DFT results

Crystal; Symmetry; Theory; Result
MoCr5Si2; P-4m2; r2SCAN meta-GGA; "mean Mo Bader volume 14.6 Å3; mean Cr Bader volume 10.7 Å3; mean Si Bader volume 14.7 Å3"
triclinic MoAg₂CsBr₈; #2; r2SCAN+U+rVV10; "mean Cs Bader volume 40.0 Å3; mean Ag Bader volume 19.4 Å3; mean Mo Bader volume 15.0 Å3; mean Br Bader volume 35.7 Å3"
triclinic C₁₆H₁₆F₃NO₄; #2; r2SCAN+rVV10; "mean C Bader volume 8.1 Å3; mean H Bader volume 6.3 Å3; mean O Bader volume 15.9 Å3; mean N Bader volume 10.8 Å3; mean F Bader volume 15.0 Å3"
Y2MgRu; P4/mmm; r2SCAN meta-GGA; "mean Y Bader volume 18.2 Å3; mean Mg Bader volume 29.3 Å3; mean Ru Bader volume 31.1 Å3"
trigonal Cd₂K₃RbH₈; #164; r2SCAN meta-GGA; "mean Rb Bader volume 30.4 Å3; mean K Bader volume 24.1 Å3; mean Cd Bader volume 27.1 Å3; mean H Bader volume 15.1 Å3"
Na5V3F14; Cccm; r2SCAN+U; "mean Na Bader volume 8.8 Å3; mean V Bader volume 7.7 Å3; mean F Bader volume 14.8 Å3"
tetragonal FeMoTa₄; #123; r2SCAN meta-GGA; "mean Ta Bader volume 16.5 Å3; mean Mo Bader volume 17.4 Å3; mean Fe Bader volume 14.8 Å3"
tetragonal AgCu₆Pt; #123; r2SCAN meta-GGA; "mean Pt Bader volume 17.8 Å3; mean Cu Bader volume 11.4 Å3; mean Ag Bader volume 15.5 Å3"
tetragonal BiLaSe; #139; r2SCAN+rVV10; "mean La Bader volume 22.6 Å3; mean Bi Bader volume 32.5 Å3; mean Se Bader volume 32.9 Å3"
MnRhIr2; I4/mmm; r2SCAN meta-GGA; "mean Mn Bader volume 9.3 Å3; mean Rh Bader volume 13.9 Å3; mean Ir Bader volume 16.1 Å3"
K2Sn(NH2)6; R-3; r2SCAN meta-GGA; "mean K Bader volume 21.1 Å3; mean Sn Bader volume 11.5 Å3; mean N Bader volume 18.1 Å3; mean H Bader volume 5.1 Å3"
CsSiF5; Imm2; r2SCAN meta-GGA; "mean Cs Bader volume 37.1 Å3; mean Si Bader volume 2.6 Å3; mean F Bader volume 17.0 Å3"
monoclinic PuU₂Cs₂Te₆; #12; r2SCAN+rVV10; "mean Cs Bader volume 40.9 Å3; mean U Bader volume 23.6 Å3; mean Pu Bader volume 23.6 Å3; mean Te Bader volume 49.5 Å3"
trigonal HgCeI₆; #162; r2SCAN+rVV10; "mean Ce Bader volume 20.0 Å3; mean Hg Bader volume 22.5 Å3; mean I Bader volume 47.5 Å3"
monoclinic GdTlSiSe₄; #4; r2SCAN+rVV10; "mean Tl Bader volume 31.0 Å3; mean Gd Bader volume 17.7 Å3; mean Si Bader volume 7.7 Å3; mean Se Bader volume 33.7 Å3"
PuTa4O11; P6322; r2SCAN+U; "mean Pu Bader volume 19.7 Å3; mean Ta Bader volume 9.2 Å3; mean O Bader volume 13.3 Å3"
monoclinic BaRbSbSe₄; #11; r2SCAN+rVV10; "mean Rb Bader volume 29.3 Å3; mean Ba Bader volume 28.1 Å3; mean Sb Bader volume 21.5 Å3; mean Se Bader volume 40.6 Å3"
trigonal AlZnYGe₂; #156; r2SCAN meta-GGA; "mean Y Bader volume 16.1 Å3; mean Zn Bader volume 16.1 Å3; mean Al Bader volume 9.0 Å3; mean Ge Bader volume 30.5 Å3"
triclinic C₁₃H₁₁FeN₂O₉; #2; r2SCAN+rVV10; "mean N Bader volume 10.3 Å3; mean H Bader volume 4.2 Å3; mean Fe Bader volume 8.1 Å3; mean C Bader volume 8.9 Å3; mean O Bader volume 17.1 Å3"
tetragonal AcRbF₄; #123; r2SCAN meta-GGA; "mean Rb Bader volume 24.9 Å3; mean Ac Bader volume 21.6 Å3; mean F Bader volume 16.4 Å3"
orthorhombic IrRb₂CsF₆; #59; r2SCAN meta-GGA; "mean Cs Bader volume 35.8 Å3; mean Rb Bader volume 25.6 Å3; mean Ir Bader volume 13.7 Å3; mean F Bader volume 15.5 Å3"
orthorhombic WNb₁₄Sb; #65; r2SCAN meta-GGA; "mean Nb Bader volume 17.5 Å3; mean W Bader volume 21.0 Å3; mean Sb Bader volume 23.0 Å3"
trigonal Ga₂ZnPt₂La; #164; r2SCAN meta-GGA; "mean La Bader volume 21.8 Å3; mean Pt Bader volume 25.0 Å3; mean Zn Bader volume 12.7 Å3; mean Ga Bader volume 14.8 Å3"
La6SnS5; C2/m; r2SCAN+rVV10; "mean La Bader volume 23.1 Å3; mean Sn Bader volume 40.0 Å3; mean S Bader volume 28.9 Å3"
V3W3Al2; R32; r2SCAN meta-GGA; "mean V Bader volume 11.1 Å3; mean W Bader volume 21.7 Å3; mean Al Bader volume 8.7 Å3"
Cu3Zn5; Cmmm; r2SCAN meta-GGA; "mean Cu Bader volume 12.9 Å3; mean Zn Bader volume 12.7 Å3"
Y6Zn2S; P21/c; r2SCAN meta-GGA; "mean Y Bader volume 23.3 Å3; mean Zn Bader volume 38.2 Å3; mean S Bader volume 26.7 Å3"
rhombohedral AlPdBa₂; #160; r2SCAN+rVV10; "mean Ba Bader volume 48.0 Å3; mean Pd Bader volume 35.2 Å3; mean Al Bader volume 21.5 Å3"
MnNi2Cu; I-4m2; r2SCAN meta-GGA; "mean Mn Bader volume 10.4 Å3; mean Ni Bader volume 11.9 Å3; mean Cu Bader volume 11.6 Å3"
CsCl-type TlY; -; r2SCAN meta-GGA; "mean Y Bader volume 18.5 Å3; mean Tl Bader volume 35.5 Å3"
orthorhombic Al₄ZnZr; #65; r2SCAN meta-GGA; "mean Zr Bader volume 16.1 Å3; mean Zn Bader volume 17.2 Å3; mean Al Bader volume 16.7 Å3"
Sr2Cu4Zn3Ga; P-4m2; r2SCAN meta-GGA; "mean Sr Bader volume 18.6 Å3; mean Cu Bader volume 18.7 Å3; mean Zn Bader volume 18.3 Å3; mean Ga Bader volume 19.9 Å3"